- Pca2_1 HfO2 (100) slab in vacuum (12 cation layers), polar axis c, bare: r2SCAN+rVV10 (remark: not checked against measurements) interlayer separation Δz between cation planes 1 and 2 (plane 1 at the surface, two-face average) 2.647 angstrom, interlayer separation Δz between cation planes 2 and 3 (plane 1 at the surface, two-face average) 2.632 angstrom, interlayer separation Δz between cation planes 3 and 4 (plane 1 at the surface, two-face average) 2.620 angstrom, interlayer separation Δz between cation planes 4 and 5 (plane 1 at the surface, two-face average) 2.616 angstrom, interlayer separation Δz between cation planes 5 and 6 (plane 1 at the surface, two-face average) 2.615 angstrom, interlayer separation Δz between cation planes 6 and 7 (plane 1 at the surface, two-face average) 2.615 angstrom
- a free-standing (101) film of 4 cation layers cut from polar orthorhombic (Pca21) ZrO2, polar axis c, bare: r2SCAN+rVV10 (remark: not checked against measurements) cation-plane spacing d(1–2), numbered inwards from the face at the positive end of the polarisation 1.339 angstrom, cation-plane spacing d(2–3), numbered inwards from the face at the positive end of the polarisation 2.142 angstrom, cation-plane spacing d(3–4), numbered inwards from the face at the positive end of the polarisation 1.536 angstrom
- antipolar o-Hf0.5Zr0.5O2 (001) film (Pbca, freestanding, 5 cation layers thick), indexed on a 10.0 × 5.2 × 5.1 Å cell, Hf and Zr in alternate planes, bare: r2SCAN+rVV10 (remark: not checked against measurements) interlayer separation Δz between cation planes 1 and 2 (plane 1 at the surface, two-face average) 2.490 angstrom, interlayer separation Δz between cation planes 2 and 3 (plane 1 at the surface, two-face average) 2.532 angstrom